- monoclinic tantalum vanadium oxide Ta$_{3}$VO$_{10}$ (space group No. 6), +1.6% biaxial strain in the (001) plane: GLLB-SC (remark: doubtful) hole effective mass (harmonic mean over directions) 3.326 m_e
- Ga1 In1 S1 Se1, two-dimensional structure, +0.5% biaxial strain in its plane: GGA-PBE hole effective mass (harmonic mean over directions) 0.312 m_e, strain-induced change in total energy 0.231 meV atom⁻¹, average in-plane stress (tensile positive) 0.377 N/m
- Sc5In2N7 (space group R-3m), +2.25% biaxial strain in the (0001) plane, other dimensions held: GGA-PBE hole effective mass (harmonic mean over directions) 0.575 m_e, strain-induced change in total energy 16.83 meV atom⁻¹, average of the two in-plane principal stresses (tension taken as positive) 9.778 GPa
- tetragonal Ca2 Cl2 O2 Zn1 (space group No. 139), at 5 GPa: GGA-PBEsol hole effective mass (harmonic mean over directions) 0.691 m_e
- orthorhombic Mo2 S1 Se3 (space group No. 31), -2.4% biaxial strain in the (001) plane: GFN1-xTB (tight binding) (remark: doubtful: it relaxed to a cell whose proportions differ from the given one's by over 8%) hole effective mass (harmonic mean over directions) 1.526 m_e, strain-induced change in total energy 11.75 meV atom⁻¹, average of the two in-plane principal stresses (tension taken as positive) -4.154 GPa
- cubic boron arsenide (space group No. 216), +3.38% shear strain between [110] and [001]: DFT-LDA hole effective mass (harmonic mean over directions) 0.246 m_e, strain-induced change in total energy 7.378 meV atom⁻¹, shear stress σ$_{s}$ 5.218 GPa
- hexagonal cadmium sulphide (CdS) (space group No. 186): r²SCAN hole effective mass (harmonic mean over directions) 0.372 m_e; vs measured: CdS (wurtzite, zincblende): hole mass 0.8 m_e (300 K)
- monoclinic Pb2 S1 Se1 Sn2 Te2 (space group No. 6): GGA-PBE (remark: doubtful: the gap is so narrow that the bands may be inverted) hole effective mass (harmonic mean over directions) 0.105 m_e
- thortveitite-type scandium disilicate, +3% biaxial strain in the (001) plane: GGA-PBEsol (remark: doubtful: the differences between the cells may be largely numerical noise or rounding) hole effective mass (harmonic mean over directions) 1.998 m_e
- rhombohedral manganese magnesium selenide MnMgSe$_{2}$ (space group No. 160): GGA-PBEsol (remark: not the ground state) hole effective mass (harmonic mean over directions) 0.295 m_e, largest atomic spin magnetic moment 4.328 μB
- orthorhombic tungsten molybdenum oxide WMo$_{3}$O$_{8}$ (space group No. 25): r²SCAN+rVV10 hole effective mass (harmonic mean over directions) 0.492 m_e
- trigonal magnesium cadmium zinc selenide MgCd$_{2}$Zn$_{3}$Se$_{6}$ (space group No. 157): DFT-LDA hole effective mass (harmonic mean over directions) 0.261 m_e
- tetragonal hafnium zirconium titanium oxide Hf$_{2}$ZrTiO$_{8}$ (space group No. 121), -1% uniaxial strain along [110]: GGA-PBEsol hole effective mass (harmonic mean over directions) 1.558 m_e, strain-induced change in total energy -0.191 meV atom⁻¹, uniaxial stress (+ tensile, − compressive) 0.438 GPa
- orthorhombic Al6 As6 Ga1 Sb1 (space group No. 44): GGA-PBE (remark: doubtful) hole effective mass (harmonic mean over directions) 0.220 m_e
- trigonal Al2 B1 N3 (space group No. 156), at 4 GPa: r²SCAN hole effective mass (harmonic mean over directions) 0.816 m_e
- rhombohedral barium tin telluride BaSnTe$_{2}$ (space group No. 166): GLLB-SC (remark: doubtful) hole effective mass (harmonic mean over directions) 0.379 m_e